Calculated properties

Compound & Space group & System & Theory & Remark & Result \\
\hline
SnSi3C2Ge2 & Pm, #6 & neutral Si vacancy (site 5 of 6), 32-atom cell & LDA & - & density of states within about 0.4 eV of the Fermi level 0.201 states/eV per atom \\
NaAg11Sb4O16 & P2, #3 & - & PBEsol & doubtful: the cell and its end members may not have kept one structure & energy of mixing from Ag3SbO4 and Na3SbO4 in the P4122 structure -2.147 meV/atom \\
Ti6Ru5Ir & Immm, #71 & (001) face, 6.5 Å film & HISS & - & work function 4.60 eV \\
HfTiP & P31m & - & WC & - & density of states within about 0.4 eV of the Fermi level 0.822 states/eV per atom \\